DFT results

Compound; Space group; System; Theory; Remark; Result
amorphous In-Ga-Zn oxide (In:Ga:Zn = 3:1:1); -; In atom (bonded to 5 O at 2.07 to 2.32 Å), defect-free, quenched sample 8; LAK on r²SCAN geometries; "such values missed their lab check, which had only other elements; a learned potential made the glass"; quadrupole coupling C_Q of ¹¹⁵In 217 MHz
Ge(111) with a single hydrogen atom chemisorbed on each first-layer germanium atom; -; etch step (*Ge)GeH3 + HCl(g) → *GeH + GeH3Cl(g) (HCl breaking the last Ge-Ge back bond), A_cell = 1.25 nm²; HSE06-D3(BJ)//r²SCAN+rVV10 with a ωB97M-V cluster correction; r2SCAN+rVV10 missed its lab check on barriers; "activation barrier (from the adsorbed state) 1.70 eV; transition-state energy (relative to the separated reactants) 1.56 eV; reverse barrier (from the adsorbed products) 1.85 eV; overall barrier (largest rise from any state to a later one, desorption included) 1.70 eV"
W diffusion along the (112̄3)[11̄00] symmetric tilt grain boundary in hcp Ru; -; -; GGA-PBEsol; the same calculation in r2SCAN missed its lab check; "energy of the substitutional W above the most stable state of W there 0.00 eV; energy of the pair of substitutional W and a vacancy on Ru sites above the most stable state of W there 1.88 eV; energy of the W interstitial or interstitialcy above the most stable state of W there 1.90 eV"
NiSi; Pnma; randomly placed Zr atoms on Si sites, 3.1 per 100 lattice sites, or 6% of the Si sites; GGA-PBEsol; many defects may have changed form on relaxing; density of states at the Fermi level 0.30 states/(eV atom)
surface reaction N₂H₄(ads) → 2 NH₂(ads) on Mo(110) with 2.3 preadsorbed acetylacetonate ligands per nm²; -; 1.75 nm² cell, acac: acetylacetonate; rev-vdW-DF2; "this method missed its lab check on clean surfaces' barriers; the layer has a lower arrangement that the search missed; any barrier to entering the layer is left out"; energy of the transition state relative to the gas-phase reactant -1.33 eV
the aqueous oxidation of the Ge-Si bond of GeH2F-SiH3 (a cluster model of SiGe) by HO2⁻; -; 3 further explicit waters, etchant at 1 mol/L, multistep oxidation; ωB97M-V/C-PCM//B3LYP-D4; this method missed its lab check; "Gibbs energy of the first intermediate relative to the separated reactants (adduct, 25 °C) 8.4 kJ/mol; Gibbs energy of the second intermediate relative to the separated reactants (with the bond whole, 25 °C) -21.6 kJ/mol; Gibbs energy of the third intermediate relative to the separated reactants (with the bond broken and nothing in its place, 25 °C) -22.3 kJ/mol; Gibbs energy of the fourth transition state relative to the separated reactants (Ge-O forms and O-O breaks, 25 °C) 9.8 kJ/mol; Gibbs energy of the product complex relative to the separated reactants (25 °C) -480.6 kJ/mol"
a-HfO₂ terminated by OH at an areal density of 6.7 nm⁻²; -; "band of the antisymmetric Hf-O stretch of OH bonded to two Hf (the lower in wavenumber of 2 such; one mode per cell) at the reacting site before the step O-HfCl3* + H2O → O-HfCl2(OH)* + HCl (earlier: HfCl4 binds at O-H and loses Cl as HCl), 1.2 nm² per periodic cell"; r²SCAN+rVV10; "not checked against measurements; one small patch, and a learned potential made the glass"; infrared intensity (per cell, field normal to the surface) 26 km/mol
LiNbO3-type TaLiO₃; -; point defect Mn_{Ta}; HSE06; "a less sure level; this method missed its lab check on levels"; "zero phonon line (hole capture at charge -2) 2.87 eV; relaxation energy (hole capture at charge -2) 1.26 eV; mean phonon energy (hole capture at charge -2) 78 meV; lower bound on the Huang Rhys factor (hole capture at charge -2) 16.1; classical barrier to nonradiative capture (hole capture at charge -2) 0.52 eV; emission peak if radiative (hole capture at charge -2) 1.61 eV"